Task: estimate the r2SCAN with HSE06 band edges result for zinc-site cerium in monoclinic Zn2Ge2As3P (C2) (in the growth that favours it most).
Answer: defect formation energy at mid-gap 2.97 eV

Task: estimate the r2SCAN with HSE06 band edges result for gallium-site silicon in α-Ga2O3 (R-3c) (in the growth that favours it most) (remark: further charges may be stable).
Answer: defect formation energy at mid-gap -0.31 eV

Q: What does r2SCAN+rVV10 with HSE06 band edges give for tellurium-site nitrogen in tetragonal CuGa3As2Te2 (P-4m2) (in the growth that favours it most)?
A: The defect formation energy at mid-gap is 1.99 eV.

Q: What does r2SCAN with HSE06 band edges give for a lanthanum vacancy in monoclinic La2YRhO6 (P2_1/c) (in the growth that favours it most) (remark: further charges may be stable)?
A: The defect formation energy at mid-gap is -0.34 eV.